Calculated properties

Crystal; Symmetry; System; Theory; Remark; Result; experiment
HfTi2SnO8; Imm2; -; MS2; -; hole effective mass (harmonic mean over directions) 2.019 m_e; -
rubidium thallium aluminum oxide (Rb6TlAlO6); No. 8; -; GGA-PBE; -; "ρ_calc 4.482 g cm⁻³; avg. NN distance rNN 2.309 Å; a 7.465 Å; b-axis length 11.90 Å; unit cell dimension c 7.145 Å; β (conventional cell) 101.3 degrees"; -
copper zinc oxide (CuZn5O6); No. 156; -; vdW-DF-C09; -; formation energy from the elements -1.45 eV atom⁻¹; -
CsI; Fm-3m; -; GGA-PBEsol; -; "mean electronic dielectric constant ε∞ 2.877; static refractive index n(0) averaged over directions 1.696; linear birefringence (e-ray index minus o-ray index) 0.000"; CsI (Pm-3m): electronic permittivity 3.07, refractive index 1.84 (at 420 nm, Na-activated scintillator)
vanadium iridium sulfide (VIrS4); No. 14; at 5 GPa; GGA-PBE; -; net magnetization 0.28 μB per atom; -
magnesium zinc oxide (MgZn2O3); No. 156; -; GGA-PBE; -; "a 3.294 Å; unit cell dimension c 15.75 Å; ρ_calc 4.559 g cm⁻³; avg. NN distance rNN 1.998 Å; shortest Zn–neighbor distance in the first coordination shell 2.002 Å; longest Zn bond length in the first coordination shell 2.019 Å"; -
NiAs-type MnN; -; -; GGA-PBE; not the ground state; "mean density of states in a window of roughly ±0.2 eV centred on EF 0.757 states/eV per atom; average band velocity magnitude at EF 2.409 10⁵ m/s; spin polarization near the Fermi level -16.56 %; maximum local spin moment 2.103 Bohr magnetons"; MnN (θ, tetragonally distorted rocksalt, I4/mmm): ordered moment 3.3 μB (for Mn, 298 K, neutron powder diffraction)
sodium indium germanide (Na5InGe2); No. 11; +1.6% uniaxial strain along [100]; GGA-PBEsol; -; "a 5.850 Å; b-axis length 9.277 Å; unit cell dimension c 8.249 Å; ρ_calc 2.802 g cm⁻³; avg. NN distance rNN 2.863 Å; shortest In–neighbor distance in the first coordination shell 2.525 Å"; -
Sr3Hg3As2P; P-6; -; PET-OMat-S (machine-learned potential); without LO-TO splitting; maximum zone-center phonon frequency (no LO-TO splitting) 158 cm^-1; -
intermetallic Sc2GaAl; No. 65; -; LDA; -; "mean density of states in a window of roughly ±0.2 eV centred on EF 0.576 states/eV per atom; average band velocity magnitude at EF 3.096 10⁵ m/s"; -
CdHgSeTe; No. 160; +1% biaxial strain in the (0001) plane; PET-MAD-S 1.6 (machine-learned potential); -; wavenumber of the lowest-lying optical phonon at the Brillouin zone centre (negative if imaginary) 25.57 cm^-1; -
MgCd7S6Se2; P3m1; -; GGA-PBEsol; -; hole effective mass (harmonic mean over directions) 0.344 m_e; -